Calculations on a (0001)-cut slab of B4 (wurtzite, P63mc) AlN with 10 cationic layers and vacuum on both sides (unpassivated) with r2SCAN+rVV10 (remark: this method missed its lab check; the relaxation didn't fully converge) yield a change from the bulk in the spacing between cation layers 2 and 3 (counted from the polarization's positive face) of -0.6 %, a change from the bulk in the spacing between cation layers 3 and 4 (counted from the polarization's positive face) of -0.6 %, a change from the bulk in the spacing between cation layers 4 and 5 (counted from the polarization's positive face) of -0.6 %, a change from the bulk in the spacing between cation layers 5 and 6 (counted from the polarization's positive face) of -0.6 % and a change from the bulk in the spacing between cation layers 6 and 7 (counted from the polarization's positive face) of -0.6 %.